Formula; Symmetry; Functional; Remark; Mixing enthalpy with respect to P21/m Ge2SSe and P21/m Ge2STe [meV/atom]
Ge4S2TeSe; Pm, no. 6; rVV10; doubtful: the cell and its end members may not have kept one structure; 8.538